Simulation summary

Calculations on diamond-cubic Si (Fd-3m) with 3.12% of its atoms replaced by N (1.5×10²¹ cm⁻³) (periodically repeated neutral impurity with 3m point symmetry, at the pure host's r2SCAN lattice constants, SOC not included) with r2SCAN (remark: not checked against measurements; another form is close in energy, and other methods may prefer it) yield a N character at the bottom of the conduction band of 6.2 % and a conduction band edge spin splitting (minority minus majority) of -0.301 eV.
With TASK on r2SCAN geometries, we obtain for Si3Ge in the P-4m2 structure with 4.17% N occupancy of the Si sublattice (1.5×10²¹ cm⁻³) (ordered alloy, periodic array of neutral dopants, site beside 4 Si, at the undoped r2SCAN lattice, site symmetry m, no spin-orbit coupling) (remark: not checked against measurements; another form is close in energy, and other methods may prefer it) a N character at the bottom of the conduction band of 0.1 % and a conduction band edge spin splitting (minority minus majority) of 0.040 eV.
Calculations on cubic diamond (Fd-3m) with 1.56% substitution of C by N (dopant density 2.8×10²¹ cm⁻³) (periodically repeated neutral impurity with 3m point symmetry, at the pure host's r2SCAN lattice constants, SOC not included) with TASK on r2SCAN geometries (remark: not checked against measurements) yield a N character at the bottom of the conduction band of 5.0 % and a conduction band edge spin splitting (minority minus majority) of -0.258 eV.
Calculations on 3C-SiC (F-43m) at a substitutional N doping level of 7.6×10²⁰/cm³ (1.56% of Si sites) (periodically repeated neutral impurity with 3m point symmetry, at the pure host's r2SCAN lattice constants, SOC not included) with TASK on r2SCAN geometries (remark: not checked against measurements) yield a N character at the bottom of the conduction band of 2.1 % and a conduction band edge spin splitting (minority minus majority) of -0.035 eV.
Calculations on Si (Fd-3m) with N on 1.56% of the Si sites (7.7×10²⁰ cm⁻³) (periodic array of neutral dopants, at the undoped r2SCAN lattice, site symmetry 3m, no spin-orbit coupling) with LAK on r2SCAN geometries (remark: not checked against measurements; another form is close in energy, and other methods may prefer it) yield a N character at the bottom of the conduction band of 4.7 % and a conduction band edge spin splitting (minority minus majority) of -0.124 eV.
Calculations on SiGe (F-43m) with N on 6.25% of the Ge sites (1.5×10²¹ cm⁻³) (ordered alloy, periodic array of neutral dopants, at the undoped r2SCAN lattice, site symmetry 3m, no spin-orbit coupling) with r2SCAN (remark: not checked against measurements; another form is close in energy, and other methods may prefer it) yield a N character at the bottom of the conduction band of 5.5 % and a conduction band edge spin splitting (minority minus majority) of -0.236 eV.